Rb2TiCl4Br2 in I4/mmm, (100) surface, 10.7 Å film
functional: HISS
IP: 8.03 eV

Al₄BGa₃N₈ in #8, neutral Ga_Al defect (site 2 of 3), 32-atom cell, μ_i = μ_i(pure element)
functional: r²SCAN+D3(BJ)
formation energy: 2.03 eV

Al₂NiO₄ in #227, Ge_Al defect, substitution level 1/16
functional: DFT-r2SCAN
remark: doubtful: the run may have ended in a false, metastable or unconverged electronic or spin state
spin polarisation in the vicinity of the Fermi level: -100 %

Ag₂CdS₂Se₂Sn in #5, Br_Se defect, substitution level 1/8
functional: DFT-HSE06
calculated E_gap (HOMO-LUMO): 0.000 eV

Cu₂La₃Zn in #123, (110) surface, 10.3 Å slab
functional: vdW-DF3-opt2
remark: doubtful: it includes the strain energy of another functional's geometry
surface energy σ: 0.95 J m-2

Co6Hf2ZrSi6 in C2/m
functional: HSEsol
density of states N(E) averaged over approximately E_F ± 0.4 eV: 0.295 states/eV per atom

Mn₂S₄Ti in #12
functional: DFT-PBEsol
density of states N(E) averaged over approximately E_F ± 0.2 eV: 0.656 states/eV per atom
spin polarisation in the vicinity of the Fermi level: -10.03 %
isotropic shear modulus μ (Hill approximation): 60.79 GPa
Young's modulus (Voigt–Reuss–Hill average): 146.2 GPa
maximum local spin moment: 2.405 μ_B
ν_VRH: 0.203

S₂TeZn₃ in #44, neutral Vac_Zn defect (next to 2 S and 2 Te), 30-atom simulation cell
functional: DFT-r2SCAN
remark: doubtful
calculated maximum bandgap in the neighbourhood of the Fermi energy: 1.133 eV

O₄TiV in #44, (010) surface, 7.5 Å slab
functional: DFT-r2SCAN
surface energy σ: 0.67 J m-2

CdMgSe₃Zn in #186, (10-10) surface, 10.8 Å slab
functional: DFT-r2SCAN
E_vac − E_CBM: 3.88 eV

BiCuYb in #186
functional: r²SCAN+D4
average volume per atom: 22.8 Å³/atom

Zr4Mn in I4/m, (110) surface, 11.0 Å film
functional: DFT-HSE06
calculated bandgap: 0.00 eV

PtSe₄Te in #12, freestanding sheet, 2L
functional: rVV10
mean nearest-neighbor separation: 2.634 Å
separation of the outermost nuclei along the surface normal: 8.948 Å
average interlayer spacing: 5.704 Å

N₅Sc₄Zr in #71, (010) surface, 6.7 Å slab
functional: DFT-HSE06
remark: doubtful: it includes the strain energy of another functional's geometry
surface energy σ: 1.46 J m-2

ordered Sc₁.₅Al₁.₅NO₃ in #12, Y_Sc defect (4-fold site), substitution level 1/6
functional: DFT-r2SCAN
calculated maximum bandgap in the neighbourhood of the Fermi energy: 3.325 eV
calculated E_gap (HOMO-LUMO): 3.325 eV

H₆PtRb₂ in #225
functional: DFT-r2SCAN
calculated maximum bandgap in the neighbourhood of the Fermi energy: 4.388 eV
calculated E_gap (HOMO-LUMO): 4.388 eV

Ge₃O₂Sc₄Y₂ in #139, Si_Ge defect (9-fold site), Si doping level: 16.7%
functional: DFT-r2SCAN
density of states N(E) averaged over approximately E_F ± 0.4 eV: 0.499 states/eV per atom

Ca₂O₇Ru₂ in #141, Ga_Ca defect, substitution level 1/8
functional: DFT-PBEsol
length of lattice vector a: 7.138 Å
length of lattice vector c: 10.10 Å
⟨d⟩ from the doped site to its 2 NNs: 1.828 Å
ΔV_atom/V_atom: -0.952 %

GaPd₄Y₅ in #123
functional: DFT-r2SCAN
density of states N(E) averaged over approximately E_F ± 0.2 eV: 0.546 states/eV per atom

Hf₂N₄NbV in #8
functional: DFT-r2SCAN
heat of formation: -1.55 eV per atom

PtS₃Se₅Sn₃ in #156, Zr_Pt defect, substitution level 1/4
functional: PET-OMat-S (machine-learned potential)
remark: doubtful: it includes the strain energy of another functional's geometry
energy of substitution: -2.48 eV

AuClRb₂ in #166, (10-10) surface, 6.8 Å slab
functional: DFT-r2SCAN
surface energy σ: 0.31 J m-2

AuGa₇La₂ in #115, neutral Ga_La defect, 30-atom simulation cell
functional: r²SCAN+SOC
density of states N(E) averaged over approximately E_F ± 0.4 eV: 0.295 states/eV per atom

NiSiSr in #198
functional: DFT (LDA)
density of states N(E) averaged over approximately E_F ± 0.4 eV: 0.336 states/eV per atom

Ag₂NaS₆Tl₃ in #12
functional: DFT-r2SCAN
remark: doubtful: the gap is so narrow that the bands may be crossed or inverted
calculated bandgap: 0.13 eV

Ni₂Si₂Sr in #139, (101) surface, 3.7 Å slab
functional: DFT (LDA)
remark: doubtful: it includes the strain energy of another functional's geometry
surface energy σ: 1.59 J m-2

GePt₂Y in #194
functional: DFT-HSE06
density of states N(E) averaged over approximately E_F ± 0.2 eV: 0.346 states/eV per atom

Fe₅Ir in #123, (101) surface, 8.0 Å slab
functional: DFT-HSE06
density of states N(E) averaged over approximately E_F ± 0.2 eV: 0.332 states/eV per atom
spin polarisation in the vicinity of the Fermi level: -34.65 %
maximum local spin moment: 3.410 μ_B

FeCo2 in C2/m
functional: DFT-r2SCAN
heat of formation: -0.14 eV per atom

AsCrTe in #198, neutral Te_As defect, 24-atom cell, μ_i = μ_i(pure element)
functional: r²SCAN+rVV10
remark: doubtful: it includes the strain energy of another functional's geometry
formation energy: 0.40 eV

Ni₂NpSi₂ in #139, Al_Si defect, substitution level 1/16
functional: DFT (LDA)
remark: doubtful: it includes the strain energy of another functional's geometry
energy of substitution: 1.17 eV

Ba₃O₉Ru₂Zr in #194, W_Ru defect, substitution level 1/4
functional: DFT-r2SCAN
density of states N(E) averaged over approximately E_F ± 0.4 eV: 0.343 states/eV per atom